vacancy-compensated Sm-doped Pca2₁ ZrO2, Sm on 12.5% of cation sites and vacancies on 3.12% of O sites, cell and ions relaxed to zero stress, single Zr28Sm4O62 SQS cell | r2SCAN+rVV10 (remark: a more distorted form of the stress-free polar phase is lower) | Q_Bader(Sm), mean 2.21 e | Q_Bader(Zr), mean 2.68 e | Q_Bader(O), mean -1.35 e
antipolar o-Hf0.5Zr0.5O2 (Pbca) with 6.25% Sm cation substitution compensated by 1.56% vacancies on the O sublattice, cell and ions relaxed to zero stress, single Hf15Zr15Sm2O63 SQS cell | r2SCAN+rVV10 | Q_Bader(Sm), mean 2.19 e | Q_Bader(Hf), mean 2.73 e | Q_Bader(Zr), mean 2.68 e | Q_Bader(O), mean -1.36 e
antipolar o-ZrO2 (Pbca) with 18.8% Sm cation substitution compensated by 4.69% vacancies on the O sublattice, cell and ions relaxed to zero stress, single Zr26Sm6O61 SQS cell | r2SCAN+rVV10 (remark: a more distorted form of the stress-free antipolar phase is lower) | Q_Bader(Sm), mean 2.20 e | Q_Bader(Zr), mean 2.67 e | Q_Bader(O), mean -1.36 e
monoclinic (P21/c) ZrO2 with Sm on 6.25% of the cation sites and compensating vacancies on 1.56% of the O sites, stress-free, one quasi-random Zr30Sm2O63 cell | r2SCAN+rVV10 | Q_Bader(Sm), mean 2.20 e | Q_Bader(Zr), mean 2.68 e | Q_Bader(O), mean -1.34 e
antipolar o-Hf0.5Zr0.5O2 (Pbca) with 18.8% Sm cation substitution compensated by 4.69% vacancies on the O sublattice, cell and ions relaxed to zero stress, single Hf13Zr13Sm6O61 SQS cell | r2SCAN+rVV10 (remark: the antipolar phase is strongly distorted) | Q_Bader(Sm), mean 2.20 e | Q_Bader(Hf), mean 2.72 e | Q_Bader(Zr), mean 2.68 e | Q_Bader(O), mean -1.37 e
antipolar orthorhombic (Pbca) Hf0.5Zr0.5O2 with Sm on 12.5% of the cation sites and compensating vacancies on 3.12% of the O sites, stress-free, one quasi-random Hf14Zr14Sm4O62 cell | r2SCAN+rVV10 | Q_Bader(Sm), mean 2.20 e | Q_Bader(Hf), mean 2.72 e | Q_Bader(Zr), mean 2.68 e | Q_Bader(O), mean -1.36 e